Calculations on ZnCo$_{2}$La (No. 51) with r2SCAN yield a states at the Fermi level per eV per atom of its element (La 5d) of 0.59, a states at the Fermi level per eV per atom of its element (La 4f) of 0.075, a states at the Fermi level per eV per atom of its element (Co 3d) of 0.34 and a states at the Fermi level per eV per atom of its element (Zn 3d) of 0.008.
Calculations on La$_{6}$SiTe$_{5}$ (No. 12) with r2SCAN+rVV10 yield a states at the Fermi level per eV per atom of its element (La 5d) of 0.79, a states at the Fermi level per eV per atom of its element (La 4f) of 0.13, a states at the Fermi level per eV per atom of its element (Si 3p) of 0.083, a states at the Fermi level per eV per atom of its element (Te 5s) of 0.003 and a states at the Fermi level per eV per atom of its element (Te 5p) of 0.063.
With r2SCAN, we obtain for Mn2Cu2Al3 (Cmmm) a states at the Fermi level per eV per atom of its element (Mn 3d) of 0.59, a states at the Fermi level per eV per atom of its element (Cu 3d) of 0.074 and a states at the Fermi level per eV per atom of its element (Al 3p) of 0.22.
With r2SCAN, we obtain for Ga$_{2}$Au$_{4}$CuCa (No. 166) a states at the Fermi level per eV per atom of its element (Ca 3d) of 0.30, a states at the Fermi level per eV per atom of its element (Cu 3d) of 0.10, a states at the Fermi level per eV per atom of its element (Au 5d) of 0.090, a states at the Fermi level per eV per atom of its element (Ga 4s) of 0.11 and a states at the Fermi level per eV per atom of its element (Ga 4p) of 0.45.
With r2SCAN+rVV10, we obtain for NbTi$_{2}$Se$_{6}$ (No. 12) a states at the Fermi level per eV per atom of its element (Ti 3d) of 0.68, a states at the Fermi level per eV per atom of its element (Nb 4d) of 1.05 and a states at the Fermi level per eV per atom of its element (Se 4p) of 0.16.
With r2SCAN, we obtain for SnAuCu$_{2}$Se$_{4}$ (No. 121) a states at the Fermi level per eV per atom of its element (Cu 3d) of 0.53, a states at the Fermi level per eV per atom of its element (Au 5d) of 0.46, a states at the Fermi level per eV per atom of its element (Sn 5s) of 0.014, a states at the Fermi level per eV per atom of its element (Sn 5p) of 0.067 and a states at the Fermi level per eV per atom of its element (Se 4p) of 0.57.
Calculations on LaSrN$_{4}$ (No. 5) with r2SCAN yield a states at the Fermi level per eV per atom of its element (Sr 4d) of 0.15, a states at the Fermi level per eV per atom of its element (La 5d) of 0.22, a states at the Fermi level per eV per atom of its element (La 4f) of 0.23 and a states at the Fermi level per eV per atom of its element (N 2p) of 0.55.
Calculations on Ag$_{3}$SrSe$_{3}$ (No. 148) with r2SCAN+rVV10 yield a states at the Fermi level per eV per atom of its element (Ag 4d) of 0.36, a states at the Fermi level per eV per atom of its element (Sr 4d) of 0.17 and a states at the Fermi level per eV per atom of its element (Se 4p) of 1.05.
With r2SCAN, we obtain for Sr2ZnIn2 (Amm2) a states at the Fermi level per eV per atom of its element (Sr 4d) of 0.58, a states at the Fermi level per eV per atom of its element (Zn 3d) of 0.007, a states at the Fermi level per eV per atom of its element (In 5s) of 0.034 and a states at the Fermi level per eV per atom of its element (In 5p) of 0.56.
With r2SCAN, we obtain for Ga$_{4}$AuAg$_{3}$Ba$_{2}$ (No. 115) a states at the Fermi level per eV per atom of its element (Ba 5d) of 0.68, a states at the Fermi level per eV per atom of its element (Ag 4d) of 0.073, a states at the Fermi level per eV per atom of its element (Au 5d) of 0.11, a states at the Fermi level per eV per atom of its element (Ga 4s) of 0.049 and a states at the Fermi level per eV per atom of its element (Ga 4p) of 0.85.
With r2SCAN, we obtain for Pd$_{6}$Ca$_{2}$B (No. 225) a states at the Fermi level per eV per atom of its element (Ca 3d) of 0.16, a states at the Fermi level per eV per atom of its element (Pd 4d) of 0.076 and a states at the Fermi level per eV per atom of its element (B 2p) of 0.32.
Calculations on Ni$_{4}$Nb$_{9}$Si (No. 140) with r2SCAN yield a states at the Fermi level per eV per atom of its element (Nb 4d) of 0.95, a states at the Fermi level per eV per atom of its element (Ni 3d) of 0.79 and a states at the Fermi level per eV per atom of its element (Si 3p) of 0.075.
Calculations on Al$_{2}$Pd$_{4}$ZrHf (No. 187) with r2SCAN yield a states at the Fermi level per eV per atom of its element (Hf 5d) of 0.96, a states at the Fermi level per eV per atom of its element (Zr 4d) of 1.10, a states at the Fermi level per eV per atom of its element (Pd 4d) of 0.16 and a states at the Fermi level per eV per atom of its element (Al 3p) of 0.81.
With r2SCAN, we obtain for Co$_{2}$MnHf$_{8}$ (No. 12) a states at the Fermi level per eV per atom of its element (Hf 5d) of 0.62, a states at the Fermi level per eV per atom of its element (Mn 3d) of 0.49 and a states at the Fermi level per eV per atom of its element (Co 3d) of 0.57.
Calculations on GaIn$_{2}$La$_{2}$ (No. 12) with r2SCAN yield a states at the Fermi level per eV per atom of its element (La 5d) of 0.91, a states at the Fermi level per eV per atom of its element (La 4f) of 0.065, a states at the Fermi level per eV per atom of its element (In 5s) of 0.018, a states at the Fermi level per eV per atom of its element (In 5p) of 0.35, a states at the Fermi level per eV per atom of its element (Ga 4s) of 0.018 and a states at the Fermi level per eV per atom of its element (Ga 4p) of 0.24.
Calculations on MoNbTa$_{2}$S$_{8}$ (No. 25) with r2SCAN+rVV10 yield a states at the Fermi level per eV per atom of its element (Ta 5d) of 0.49, a states at the Fermi level per eV per atom of its element (Nb 4d) of 0.18, a states at the Fermi level per eV per atom of its element (Mo 4d) of 0.81 and a states at the Fermi level per eV per atom of its element (S 3p) of 0.070.